InYb3C [#221] by r²SCAN → volume magnetization μ_0M 0.21 T, P(E_F) -74 %
KCu2F8 [I422] by r²SCAN → volume magnetization μ_0M 0.067 T, P(E_F) -100 %
InMg4Y5 [#123] by r²SCAN → volume magnetization μ_0M 0.004 T, P(E_F) -1 %
Ba2FeIrO6 [P-3m1] by r2SCAN+U → volume magnetization μ_0M 0.068 T, P(E_F) 22 %
TiMn9O20 [#12] by r2SCAN+U → volume magnetization μ_0M 0.95 T
Cr2Tl3SbSe6 [#12] by r2SCAN+rVV10 → volume magnetization μ_0M 0.24 T, P(E_F) 100 %
FeCu3S4 [#121] by r²SCAN → volume magnetization μ_0M 0.25 T, P(E_F) 79 %
GdNaFr2F6 [#225] by r²SCAN → volume magnetization μ_0M 0.42 T
Mn6Co5Ge [Cmmm] by r²SCAN → volume magnetization μ_0M 2.13 T, P(E_F) 12 %
IrY2GeSi [#12] by r²SCAN → volume magnetization μ_0M 0.060 T, P(E_F) 13 %
K3Ce3InSe8 [R-3m] by r2SCAN+rVV10 → volume magnetization μ_0M 0.049 T, P(E_F) 100 %
InAu4Ti [#47] by r²SCAN → volume magnetization μ_0M 0.088 T, P(E_F) 29 %